compound, space group, case, functional, remark, formation energy [eV]
HfZr₅NbN₇, R3m, "neutral Vac_Zr (site 1 of 5), vs. pure elements, 42 atoms/cell", DFT-r2SCAN, -, 2.04
In₃Ga₂Al₂P₇, R3m, "neutral Vac_Ga (site 1 of 2), vs. pure elements, 42 atoms/cell", AM05, doubtful: it includes the strain energy of another functional's geometry, 3.25
Cd₅Zn₃Se₂Te₆, R3m, "neutral Seᵢ, vs. pure elements, 48 atoms/cell", DFT-PBEsol, -, 0.68
Au₄In₃Sb₃, P3m1, "neutral Vac_Au (site 4 of 4), vs. pure elements, 30 atoms/cell", DFT-HSE06, doubtful: it includes the strain energy of another functional's geometry, 0.42